otherwise bare Si(001)-(2×1), reaction CH3* + H* → CH4(g) (recombinative desorption) at facing atoms of two dimer rows (Ge-CH3 and Ge-H), 2.36 nm² cell by RPBE//r2SCAN+rVV10 (remark: not checked against measurements; a bare dimer is flat rather than buckled in some state; a state with two lone dangling bonds may have a lower, spin-polarized form; includes a rearrangement after desorption; its electronic state is in doubt) => energy of desorption of the gaseous product -0.96 eV
Cl-covered Si(001)-2×1, reaction P(SiH3)3(g) + Cl* → P(SiH3)2* + SiH3Cl(g) (exchange with a surface group; the two bonds swap partners) at a surface Si atom, 2.36 nm² cell by r2SCAN+rVV10 (remark: not checked against measurements; includes a rearrangement after desorption) => volatile by-product desorption energy -0.29 eV
hydroxylated α-Al2O3(0001), with 15.3 bridging OH per nm², reaction O-H* + Sn(iPr)(NMe2)3 → O-Sn(iPr)(NMe2)2* + HNMe2 (first ligand exchange), 1.37 nm² cell by rev-vdW-DF2//r2SCAN+rVV10 (remark: not checked against measurements; includes a rearrangement after desorption) => volatile by-product desorption energy -0.52 eV
bare cubic TaN(100), distorted, etch step *NH2 + *NH → *N + NH3(g) (NH3 forming from NH2 and a neighbouring NH; once the site has reacted with 3 HCl), 1.54 nm² cell by r2SCAN+rVV10 (remark: not checked against measurements; a better way to the gas may need less; other bonds change too; the ideal slab's distortion is peculiar to this cell; the reference surface relaxed to a lower form) => ΔE_des of the gaseous product 2.05 eV
(0001) face of alpha-quartz SiO2 bearing 9.7 geminal silanols per square nanometer, etch step (*O)SiF3 + PF3(g) → *OPF2 + SiF4(g) (PF3 breaking the last Si-O back bond; once the site has reacted with 1 HF), 1.44 nm² cell by r2SCAN+rVV10 (remark: not checked against measurements; a better way to the gas may need less) => desorption energy E_des of the volatile product 0.32 eV
clean (100) surface of ZrN, etch step *NH2 + *NH → *N + NH3(g) (NH3 forming from NH2 and a neighbouring NH; once the site has reacted with 3 HCl), 1.36 nm² cell by RPBE//r2SCAN+rVV10 (remark: not checked against measurements; its electronic state is in doubt) => ΔE_des of the gaseous product 0.78 eV
β-phase Si3N4 (0001) surface functionalized with NH2 at 6.0 groups/nm² and NH at 6.0 groups/nm², etch step (*N)2Si(OH)2 + H2O(g) + H2O(g) → (*N)Si(OH)3 + *NH + H2O(g) (H2O breaking the Si-N back bond, with a second H2O as the proton's relay; once the site has reacted with 1 H2O; the site also has a dative bond to *NH2), 1.50 nm² cell by RPBE//r2SCAN+rVV10 (remark: not checked against measurements; a better way to the gas may need less; includes the relief of any strain from the step before; other bonds change too) => desorption energy E_des of the volatile product 0.38 eV